Within rigid-ion Morse (force field), the (11-20) surface plane of wurtzite MgO (P63mc, hexagonal) (6.6 Å slab) is found to have a surface energy of 1.28 J/m². When MgO (Fm-3m) is measured, the mean surface energy is 1 J/m² (298 K, in vacuum).

Within DFT-PBE, the (11-20) surface plane of ordered Ga0.5Al0.5P0.5Sb0.5 (P3m1, trigonal) (6.2 Å slab) is found to have a surface energy of 0.45 J/m².

Within DFT-PBEsol, the (010) surface plane of N2ScY (C2/m, monoclinic) (5.0 Å slab) is found to have a surface energy of 2.74 J/m².

Within DFT (LDA), the (010) surface plane of ordered BiSbTe2.5Se0.5 (Cm, monoclinic) (6.4 Å slab) (remark: doubtful: it includes the strain energy of another functional's geometry) is found to have a surface energy of 0.54 J/m².

The (11-20) surface plane of GaInMgO4 (R3m, rhombohedral) (8.4 Å slab) was studied in DFT-PBEsol, where its surface energy equals 1.24 J/m².

The (11-20) surface plane of ordered Cd0.5Zn0.5Se (R3m, rhombohedral) (4.2 Å slab) was studied in PET-OMat-S+D3(BJ) (machine-learned potential), where its surface energy equals 0.40 J/m².

The (100) surface plane of As2CaPd2 (I4/mmm, tetragonal) (8.6 Å slab) was studied in DFT-PBEsol, where its surface energy equals 0.92 J/m².

The (11-20) surface plane of ordered In0.6Ga0.4As0.6Sb0.4 (R3m, rhombohedral) (8.6 Å slab) was studied in DFT-r2SCAN, where its surface energy equals 0.47 J/m².

Within vdW-DF-C09, the (110) surface plane of InRbS2 (I-42d, tetragonal) (5.2 Å slab) (remark: doubtful: it includes the strain energy of another functional's geometry) is found to have a surface energy of 0.31 J/m².

Within rSCAN, the (110) surface of rock-salt LiCl (Fm-3m) (9.0 Å film) (remark: doubtful: it includes the strain energy of another functional's geometry) is found to have a surface energy of 0.40 J/m².

Within PW91, the (001) surface plane of MoTa2 (Fmmm, orthorhombic) (6.8 Å slab) (remark: doubtful: it includes the strain energy of another functional's geometry) is found to have a surface energy of 2.55 J/m².

Within DFT-PBEsol, the (11-20) surface plane of ordered Mg0.5Cd0.5S0.5Se0.5 (P3m1, trigonal) (6.3 Å slab) is found to have a surface energy of 0.45 J/m².

The (110) surface of chalcopyrite CuInSe2 (I-42d) (4.1 Å film) was studied in DFT-r2SCAN (remark: doubtful: it includes the strain energy of another functional's geometry), where its surface energy equals 0.36 J/m².

The (100) surface plane of monoclinic Ga2O3 (6.1 Å slab) was studied in RPBE (remark: doubtful: it includes the strain energy of another functional's geometry), where its surface energy equals 0.27 J/m².

Within DFT-PBEsol, the (110) surface plane of GaN3Sc2 (I4/mmm, tetragonal) (6.6 Å slab) is found to have a surface energy of 1.14 J/m².

The (010) surface plane of GeSiW (Cmmm, orthorhombic) (8.0 Å slab) was studied in PET-OMAD-S (machine-learned potential), where its surface energy equals 1.94 J/m².